DFT results

When the reaction O-H* + SiMe2(C2H4CF3)(NMe2) → O-SiMe2(C2H4CF3)* + HNMe2 (SiMe2(C2H4CF3)(NMe2) = (dimethylamino)dimethyl(3,3,3-trifluoropropyl)silane) on SiOCH model surface of methylated a-SiO$_{2}$ (2.8 Si-CH$_{3}$/nm², 1.4 OH/nm²) (cell footprint 1.45 nm²) is calculated with rev-vdW-DF2//r²SCAN+rVV10 (remark: not checked against measurements; one patch of a glass that a learned potential made; the slab may have a lower form), the reaction energy from the separated reactants to the adsorbed products is -1.44 eV, the reaction energy from the separated reactants to the separated products is -1.11 eV and the reaction energy for desorption of the gaseous product is 0.33 eV.